Simulation summary

| compound | symmetry | case | method | result |
|---|---|---|---|---|
| cesium hexafluoroaurate | R$\bar{3}$m | (0001) plane strained biaxially by -0.5% | PBEsol+D3(BJ) | volume per atom 17.6 Å³ per atom |
| germanium selenide | Cmcm | - | vdW-DF-C09 | density of states within about 0.2 eV of the Fermi energy 0.120 states/eV per atom |
| NaZnIrH$_6$ | F$\bar{4}$3m | - | GGA-PBEsol | electron effective mass 0.60 m0 |
| HgMg$_3$Se$_4$ | P$\bar{4}$3m | - | optB86b-vdW | bulk modulus K 47 GPa |
| Ge$_3$P$_4$ | Fd$\bar{3}$m | - | mTASK | density of states within about 0.4 eV of the Fermi energy 0.391 states/eV per atom |
| YGe$_3$ | Cmcm | ε$_{biax}$ = +2.4% in the (010) plane, all other strains zero | r2SCAN-L | theoretical band gap 0.00 eV |
| BaCa$_3$CdTe$_5$ | Cm | - | PET-OMAD-S+D3(BJ) (machine-learned potential) | arithmetic mean of the Voigt and Reuss shear moduli 23.30 GPa; aggregate Young's modulus Y (VRH) 59.18 GPa; Poisson's ratio (Voigt–Reuss–Hill average) 0.270; longitudinal sound speed in the polycrystalline material 3.689 km/s; S-wave velocity of the polycrystalline material 2.070 km/s; Θ$_D$ (elastic) 218.8 K |
| Li$_3$Zn | Fm$\bar{3}$m | - | rMS-RPBEl | density of states within about 0.2 eV of the Fermi energy 0.464 states/eV per atom; avg. Fermi velocity v$_F$ 7.441 10⁵ m/s |
| FeCo$_3$Ni$_2$ | P2/m | - | PET-OMat-S (machine-learned potential) | arithmetic mean of the Voigt and Reuss shear moduli 83.54 GPa; aggregate Young's modulus Y (VRH) 216.3 GPa; Poisson's ratio (Voigt–Reuss–Hill average) 0.294; longitudinal sound speed in the polycrystalline material 5.701 km/s; S-wave velocity of the polycrystalline material 3.077 km/s; Θ$_D$ (elastic) 460.1 K |
| dipotassium ditelluride | Pbam | (001) plane strained biaxially by -0.8% | LDA | theoretical band gap 0.68 eV |
| RbBa$_2$TaO$_5$ | Immm | - | evGW0@PBEsol | theoretical band gap 4.87 eV |
| MgO | P42/mnm | -0.5% uniaxial strain along [110] | r²SCAN | strain energy 0.168 meV atom⁻¹; uniaxial stress σ (positive in tension) -0.720 GPa |
| RbK3Na2P2 | P3m1 | - | r2SCAN-L | E$_f$ -0.37 eV atom⁻¹ |
| CaAl$_2$As$_2$ | R$\bar{3}$m | - | r2SCAN-L | E$_f$ -0.80 eV atom⁻¹ |
| CuS | P63mc | -2.4% biaxial strain in the (0001) plane | PET-OMat-S (machine-learned potential) | strain energy 6.401 meV atom⁻¹; average in-plane normal stress (+ tensile, − compressive) -2.324 GPa |
| Si4GeSn3 | R3 | - | rMS-RPBEl | density of states within about 0.2 eV of the Fermi energy 0.273 states/eV per atom |